Calculated properties

Q: What does r2SCAN+rVV10 with HSE06 band edges give for tetragonal MnO2(100) on top of monoclinic Pb2O3(10-1)?
A: The valence offset (film less substrate) is -0.43 eV and the conduction offset (film less substrate) is -0.64 eV.

Q: What does r2SCAN+rVV10 with HSE06 band edges give for cubic TaN(100)/tetragonal K2UO4(001) (remark: this method failed a lab check: a barrier's change between two metals on one substrate)?
A: The electron barrier is 0.67 eV and the hole barrier is 2.62 eV.

Task: estimate the r2SCAN+rVV10 result for Pnma YF3(101) on Fm-3m CaF2(111).
Answer: work of separation 0.82 J/m², shortest distance across 2.21 Å and interface dipole 0.55 eV

Q: What does r2SCAN+rVV10 give for the Zr-terminated SrZrO3(010)–Pd(111) interface (remark: this method failed a lab check: a work of adhesion's change between two substrates)?
A: The work of separation is 1.46 J/m², the work of adhesion (at most twice the metal's surface energy) is 1.46 J/m² and the contact angle is 103 degrees.

Task: estimate the r2SCAN+rVV10 result for Fm-3m CoSi2(111) on Pmc21 ScAlN2(110) [wurtzite (10-10)] (remark: this method failed a lab check: work of separation).
Answer: work of separation 1.92 J/m²

Task: estimate the DFT-r2SCAN result for the a-HfO2/largely disordered La3W interface (remark: a learned potential made the glass).
Answer: work function of the parted electrode 2.736 eV and unrelaxed work of separation 3.618 J/m²

Q: What does r2SCAN+rVV10 give for Fm-3m VN(100) on F-43m GaN(100)?
A: The shortest distance across is 1.69 Å and the interface dipole is -3.57 eV.

Q: What does r2SCAN+rVV10 give for Au(001) on Al2SiO5(001) (andalusite structure) (remark: this method failed a lab check: a work of adhesion's change between two substrates)?
A: The work of separation is 0.73 J/m², the work of adhesion (at most twice the metal's surface energy) is 0.73 J/m² and the contact angle is 119 degrees.

Task: estimate the r2SCAN+rVV10 with HSE06 band edges result for orthorhombic ScAlN2(010) [wurtzite (10-10)] on top of cubic In2O3(100).
Answer: valence offset (film less substrate) 1.17 eV and conduction offset (film less substrate) 2.78 eV

Task: estimate the DFT-HSE06 result for In_Ge or In_Si substitutional defect at the NiSi0.5Ge0.5(010)/Si0.5Ge0.5(001) interface (1.62×10¹⁴/cm²) (remark: an idealized interface; the same calculation in r2SCAN failed its lab check).
Answer: electron barrier 0.78 eV and hole barrier 0.14 eV

Task: estimate the a dielectric-dependent hybrid + spin-orbit coupling result for BaTiO3/BiScO3 on BiScO3(001).
Answer: hole barrier from the first layer into the second -0.586 eV, calculated first layer's gap 3.139 eV and calculated second layer's gap 3.488 eV

Task: estimate the r2SCAN+rVV10 result for cubic AlAs(100) on top of cubic ZnSe(100), lattice match 2.
Answer: valence offset (film less substrate) 0.03 eV
Experimentally, the interface of AlAs with ZnSe has a valence band offset of 0.2 eV (in size, (001) face, Se-rich interface).

Q: What does r2SCAN+rVV10 give for the baddeleyite-type HfO2(001)–Ag(111) interface?
A: The spacing is 2.07 Å.

Task: estimate the r2SCAN+rVV10 result for the cubic PtP2(100)/tetragonal BaTiO3(100) interface.
Answer: work of separation 1.06 J/m², shortest distance across 1.63 Å and interface dipole 1.15 eV

Task: estimate the r2SCAN+rVV10 result for the tetragonal TaMoN(001)/orthorhombic MgTe2O5(110) interface.
Answer: shortest distance across 1.88 Å and interface dipole -1.74 eV

Task: estimate the DFT-r2SCAN result for PtSi(110)/Si0.5Ge0.5(111) interface with interstitial Cl (1.25×10¹⁴/cm²) (remark: a lone dopant may differ; an idealized interface; this method failed its lab check).
Answer: energy relative to the main interface site (as an interstitial, in the interior of Si0.5Ge0.5) 2.64 eV, energy relative to the main interface site (as an interstitial, in the interface) 0.00 eV and energy relative to the main interface site (as an interstitial, in the interior of PtSi) 4.86 eV